Simulation summary

1. ZnSiGeO5 (C2/c, #15): r2SCAN ω_max(Γ) of the simulation cell 931.0 cm^-1
2. HfRuFeGe (F-43m, #216): r2SCAN ω_max(Γ) of the simulation cell 253.4 cm^-1
3. CuHgAl4 (P4/mmm, #123): PET-OMat-S (machine-learned potential) ω_max(Γ) of the simulation cell 302.7 cm^-1
4. Cd5ZnO6 (P-4m2, #115): PBEsol0 ω_max(Γ) of the simulation cell 610.8 cm^-1
5. CdZnAlIn3O8 (R3m): Hartree-Fock ω_max(Γ) of the simulation cell 750.7 cm^-1
6. Hf2H4SeS3 (Cm, #8): rVV10 (remark: doubtful: the cell may not be fully relaxed) ω_max(Γ) of the simulation cell 4277 cm^-1
7. La6TlIn3 (Pmm2): PET-OMAD-S (machine-learned potential) ω_max(Γ) of the simulation cell 146.1 cm^-1, ΔH_mix relative to La3In2 (Immm) and La3Tl2 (Immm) -0.726 meV/atom
8. Pb3SnSe2S2 (C2/m, #12): BEEF-vdW ω_max(Γ) of the simulation cell 187.2 cm^-1, ΔH_mix relative to Pb3SnS4 (C2/m) and Pb3SnSe4 (C2/m) 7.835 meV/atom